Computed values

Within RPBE//rev-vdW-DF2, N(CH3)2 adsorbed on Al-terminated Al3Ta(110) (remark: the same calculation in rev-vdW-DF2 missed its lab check) is found to have a formation energy (gas-phase references: CH4, NH3, H2) of 1.62 eV.
Within r²SCAN+rVV10, HCOOH on an initially clean (10-10) surface of AlN (coverage 1.08 per nm², reacted: split into CHO2 (on Al) and H (on N), 1 O-H bond opened) (remark: not checked against measurements; other products may be lower) is found to have an adsorption energy with surface reaction, referenced to the gas-phase molecule (exothermic negative) of -4.36 eV.
Within r²SCAN+rVV10, SiH3(NiPr2) on clean CoSi2(111) with a Si-Co-Si trilayer termination (associative (non-dissociative) adsorption at 0.91 nm⁻²) (remark: at best metastable, as a reacted form is lower in r2SCAN+rVV10) is found to have a length of the shortest adsorbate-to-surface H-Si bond of 1.74 Å, a largest Si-H bond length change upon adsorption of 0.089 Å, a largest Si-N bond length change upon adsorption of -0.022 Å and a largest C-N bond length change upon adsorption of 0.010 Å.
Within rev-vdW-DF2, Al(iPr)3 adsorbed on bare Cu(111) (coverage 0.67 per nm², intact) is found to have a length of the shortest adsorbate-to-surface C-Cu bond of 2.14 Å.
Within LAK on r²SCAN geometries, an O atom (bonded to 2 In and 1 Ga; 3.18 Å from the defect) at interstitial H (charge -1; as H on metal; nearest metals In at 1.7 Å, Ga at 2.3 Å, In at 3.0 Å, Ga at 3.2 Å and Ga at 3.2 Å) in a-In-Ga-O (cation ratio In:Ga = 3:1) (remark: such values missed their lab check; a learned potential made the glass; the structure isn't a minimum in HSE06; usually not the lowest form at this charge; includes a lasting rearrangement of the glass) is found to have a ¹⁷O quadrupolar coupling constant C_Q of 2.75 MHz.
A defect pair of a hydrogen interstitial and a vacant germanium site in alpha-quartz GeO2 (No. 152) (charge -1, atom: O with 1 H at 1.02 Å and 1 Ge at 1.72 Å, 1.0 Å from the defect) was studied in PBEsol ΔSCF on r²SCAN geometries (remark: such values missed their lab check), where its O 1s binding energy shift with respect to the pristine bulk equals -1.39 eV.
A Si atom (bonded to 1 O at 1.62 Å and 3 C at 1.89 to 1.90 Å; 0.7 Å into the 4H-SiC from the interface at the Si face (0001) of 4H-SiC) in a stack of SiO2 on the polar faces of 4H-SiC was studied in r²SCAN ΔSCF on HSE06 geometries (remark: atoms' shifts narrowly missed their lab check; one small model of the interface; the frozen core made Si's shifts 12% too large in test molecules), where its Si 2p core-level shift with respect to the mean binding energy in the 4H-SiC interior equals 0.65 eV.
A defect pair of a hydrogen interstitial and a nitrogen-on-oxygen antisite defect in sinoite (Si2N2O) (charge +1, spin 1/2, about Cs symmetry, nucleus: Si with 4 N at 1.70 to 1.78 Å, 1.78 Å from the atom with the most spin, mean of 2 alike) was studied in HSE06 hybrid DFT, where its net spin within the atom's Voronoi cell equals -0.014 electrons, its site-projected net spin of s character (PAW sphere) equals -0.003 electrons, its net p-electron spin within the atom's projector augmented-wave sphere equals -0.010 electrons and its d-orbital spin population in the atom's PAW sphere equals -0.002 electrons.